{"compound": "amorphous InGaZnO4", "system": "O atom (of a hydroxyl; neighbours Ga at 2.01 Å (which has 5 O), Zn at 2.01 Å (4 O), Zn at 2.10 Å (5 O); H at 0.971 Å; 0.97 Å from the defect) at interstitial H (charge +1; as a hydroxyl; nearest metals Ga at 2.4 Å, Zn at 2.4 Å, Zn at 2.5 Å, Zn at 2.8 Å and Ga at 2.9 Å), 1 eV broadening, energy scale calibrated to ZnO's measured peak", "method": "LAK with a full core hole on r2SCAN geometries", "remark": "not checked against measurements; a learned potential made the glass", "height of the only peak in the O K-edge absorption cross-section [Mb]": 1.21}